transition-state theory on r2SCAN+rVV10 predicts that the reaction HfCl4 → HfCl3* + Cl* at a full inhibitor layer of methanesulfonic acid (bound by MeSO3H → CH3SO3* + ½ H2; 6.1 per nm²), less one molecule per cell, on bare W(110) (1.48 nm² cell, gas at 10 Pa) (remark: not checked against measurements; from a constrained structure, not a true saddle; the inhibitors move aside, over an unknown barrier; the top may be a constrained point on the way into the layer; with estimated vibrations) has an Ea(from adsorbed state, 250 °C) in the Arrhenius rate law of 0.62 eV, a log₁₀ of the Arrhenius prefactor for the surface reaction starting from the adsorbed state, in s⁻¹, at 250 °C of 13.5, a log k (base 10, k in s⁻¹) for the surface reaction from the adsorbed state at 250 °C of 7.5, a log10 of the backward rate constant (s⁻¹) at 250 °C of 6.2 and a log10(r_fwd / s⁻¹) per site at 250 °C, reverse reaction neglected of 4.1.
transition-state theory on HSE06-D3(BJ)//r2SCAN+rVV10 gives the reaction Mo(CO)6 → Mo(CO)5* + CO on a-TiO2 with a surface OH coverage of 4.1 per nm² (1.46 nm² periodic slab, gas held at 10 Pa) (remark: r2SCAN+rVV10 missed its lab check on sticking probabilities; one patch of a glass that a learned potential made) an Ea(from adsorbed state, 250 °C) in the Arrhenius rate law of 1.37 eV, a log k (base 10, k in s⁻¹) for the surface reaction from the adsorbed state at 250 °C of -0.5, a log10 of the backward rate constant (s⁻¹) at 250 °C of 6.3 and a log10 of the fraction of impinging molecules that react at 250 °C of -9.5.
transition-state theory on rev-vdW-DF2//r2SCAN+rVV10 predicts that the reaction O-H* + Ru(dmbd)(CO)3 → O-Ru(CO)3(dmbd·H)* (Ru(dmbd)(CO)3 = tricarbonyl(2,3-dimethylbutadiene)ruthenium) at a full inhibitor layer of (dimethylamino)trimethylsilane (bound by SiMe3(NMe2) + H* → SiC3H9* + C2H7N; 2.8 per nm²), less one molecule per cell, on a-SiO2 with a surface OH coverage of 4.1 per nm² (1.45 nm² periodic slab, gas held at 10 Pa) (remark: not checked against measurements; one patch of a glass that a learned potential made; the slab has a lower form; with estimated vibrations) has an Ea(from adsorbed state, 250 °C) in the Arrhenius rate law of 2.18 eV, a log k (base 10, k in s⁻¹) for the surface reaction from the adsorbed state at 250 °C of -10.0, a log10 of the backward rate constant (s⁻¹) at 250 °C of 2.2 and a log10(r_fwd / s⁻¹) per site at 250 °C, reverse reaction neglected of -19.9.
transition-state theory on ωB97M-V//r2SCAN+rVV10 predicts that the reaction Mo(MeCp)(CO)2(NO) → Mo(MeCp)(CO)(NO)* + CO (Mo(MeCp)(CO)2(NO) = dicarbonyl(methylcyclopentadienyl)(nitrosyl)molybdenum) on amorphous Si3N4 surface with 4.3 NH2 nm⁻² and 4.3 NH nm⁻² (1.16 nm² periodic slab, gas held at 10 Pa) (remark: r2SCAN+rVV10 missed its lab check on sticking probabilities; its edge-sharing tetrahedra may be unusually reactive; one patch of a glass that a learned potential made; the slab has a lower form) has an Ea(from adsorbed state, 250 °C) in the Arrhenius rate law of 1.15 eV, a log k (base 10, k in s⁻¹) for the surface reaction from the adsorbed state at 250 °C of 1.5, a log10 of the backward rate constant (s⁻¹) at 250 °C of 4.8 and a log10 of the fraction of impinging molecules that react at 250 °C of -8.3.
transition-state theory on rev-vdW-DF2//r2SCAN+rVV10 gives the reaction Ru(tmm)(CO)3 → Ru(tmm)(CO)2* + CO* (Ru(tmm)(CO)3 = tricarbonyl(trimethylenemethane)ruthenium) at a full inhibitor layer of 1-hexyne (bound by BuCCH → C6H9* + ½ H2; 6.3 per nm²) on bare Ru(0001) surface (1.57 nm² periodic slab, gas held at 10 Pa) (remark: not checked against measurements; from a constrained structure, not a true saddle; with estimated vibrations) an Ea(from adsorbed state, 250 °C) in the Arrhenius rate law of 8.12 eV, a log k (base 10, k in s⁻¹) for the surface reaction from the adsorbed state at 250 °C of -65.8 and a log10 of the fraction of impinging molecules that react at 250 °C of -81.4.
transition-state theory on r2SCAN+rVV10 predicts that the reaction C4H9S* + H2O → BuSH + OH* at a full inhibitor layer of butanethiol (bound by BuSH + OH* → C4H9S* + H2O; 3.1 per nm²) on amorphous Ta2O5 with 4.7 OH per nm² (1.27 nm² cell, gas at 10 Pa) (remark: this method missed its lab check on layers' densities and losses; one patch of a glass that a learned potential made; the slab has a lower form) has an Ea(from adsorbed state, 250 °C) in the Arrhenius rate law of 0.49 eV, a log₁₀ of the Arrhenius prefactor for the surface reaction starting from the adsorbed state, in s⁻¹, at 250 °C of 13.0, a log k (base 10, k in s⁻¹) for the surface reaction from the adsorbed state at 250 °C of 8.2, a log10 of the backward rate constant (s⁻¹) at 250 °C of 8.8, an Arrhenius desorption energy E_des of the gaseous product, T = 250 °C of 0.71 eV and a log10 of the prefactor of desorption of the gaseous product in s⁻¹ at 250 °C of 18.3.
transition-state theory on optB88-vdW//r2SCAN+rVV10 gives the reaction O-H* + Hf(NMe2)4 → O-Hf(NMe2)3* + HNMe2 (Hf(NMe2)4 = tetrakis(dimethylamido)hafnium) at a full inhibitor layer of (dimethylamino)trimethylsilane (bound by SiMe3(NMe2) + H* → SiC3H9* + C2H7N; 2.5 per nm²) on a-HfO2 with a surface OH coverage of 6.7 per nm² (1.19 nm² periodic slab, gas held at 10 Pa) (remark: not checked against measurements; one patch of a glass that a learned potential made; the top may be a constrained point on the way into the layer; with estimated vibrations) an Ea(from adsorbed state, 250 °C) in the Arrhenius rate law of 1.53 eV, a log k (base 10, k in s⁻¹) for the surface reaction from the adsorbed state at 250 °C of -4.9 and a log10 of the fraction of impinging molecules that react at 250 °C of -13.4.
transition-state theory on r2SCAN+rVV10 predicts that the reaction OH* + aniline → NHPh* + H2O on a-InGaZnO4 with a surface OH coverage of 6.9 per nm² (1.16 nm² periodic slab, gas held at 10 Pa) (remark: this method missed its lab check on sticking probabilities; one patch of a glass that a learned potential made; the slab has a lower form) has an Ea(from adsorbed state, 250 °C) in the Arrhenius rate law of 0.71 eV, a log₁₀ of the Arrhenius prefactor for the surface reaction starting from the adsorbed state, in s⁻¹, at 250 °C of 13.3, a log k (base 10, k in s⁻¹) for the surface reaction from the adsorbed state at 250 °C of 6.5, a log10 of the backward rate constant (s⁻¹) at 250 °C of 10.3 and a log10 of the fraction of impinging molecules that react at 250 °C of -3.8.
transition-state theory on optB88-vdW//r2SCAN+rVV10 gives the reaction Zr(NMe2)4 → C8H23N4Zr* + H* (by C-H scission; Zr(NMe2)4 = tetrakis(dimethylamido)zirconium) on bare Co(0001) (0.84 nm² cell, gas at 10 Pa) (remark: r2SCAN+rVV10 missed its lab check on sticking probabilities; crowded by its periodic images; with estimated vibrations) an Ea(from adsorbed state, 250 °C) in the Arrhenius rate law of 0.64 eV, a log k (base 10, k in s⁻¹) for the surface reaction from the adsorbed state at 250 °C of 7.0, a log10 of the backward rate constant (s⁻¹) at 250 °C of 6.1 and a log10 of the fraction of impinging molecules that react at 250 °C of 0.0.
transition-state theory on rev-vdW-DF2//r2SCAN+rVV10 gives the reaction [C2H3O2]* + Zr(NMe2)4 → NMe2* + [C2H3O2]Zr(NMe2)3* (Zr(NMe2)4 = tetrakis(dimethylamido)zirconium) at a full inhibitor layer of acetic acid (bound by AcOH → C2H3O2* + ½ H2; 5.6 per nm²) on clean TiN(100) (1.78 nm² periodic slab, gas held at 10 Pa) (remark: not checked against measurements; a higher saddle may lie on the way; an unconfirmed saddle; its electronic state is in doubt; with estimated vibrations) an Ea(from adsorbed state, 250 °C) in the Arrhenius rate law of 2.17 eV, a log k (base 10, k in s⁻¹) for the surface reaction from the adsorbed state at 250 °C of -13.4 and a log10(r_fwd / s⁻¹) per site at 250 °C, reverse reaction neglected of -26.3.
transition-state theory on optB88-vdW//r2SCAN+rVV10 gives the reaction O-H* + MoCl5 → O-MoCl4* + HCl at a full inhibitor layer of methanesulfonic acid (bound by MeSO3H + OH* → CH3SO3* + H2O; 3.6 per nm²), less one molecule per cell, on a-Al2O3 with a surface OH coverage of 7.2 per nm² (1.11 nm² periodic slab, gas held at 10 Pa) (remark: not checked against measurements; one patch of a glass that a learned potential made; the slab has a lower form; with estimated vibrations) an Ea(from adsorbed state, 400 °C) in the Arrhenius rate law of 0.73 eV, a log k (base 10, k in s⁻¹) for the surface reaction from the adsorbed state at 400 °C of 7.7 and a log10 of the fraction of impinging molecules that react at 400 °C of -0.8.
transition-state theory on HSE06-D3(BJ)//r2SCAN+rVV10 predicts that the reaction GeCl4 → GeCl3* + Cl* (opening one of the surface's Si-Si bonds) on Si(100)-(2×1) with two Cl per dimer, one on each dimer atom (1.18 nm² periodic slab, gas held at 10 Pa) (remark: r2SCAN+rVV10 missed its lab check on sticking probabilities; a higher saddle may lie on the way; its electronic state is in doubt; the saddle covers only part of the step) has an Ea(from adsorbed state, 250 °C) in the Arrhenius rate law of 2.23 eV, a log k (base 10, k in s⁻¹) for the surface reaction from the adsorbed state at 250 °C of -9.3, a log10 of the backward rate constant (s⁻¹) at 250 °C of 5.8 and a log10(r_fwd / s⁻¹) per site at 250 °C, reverse reaction neglected of -18.4.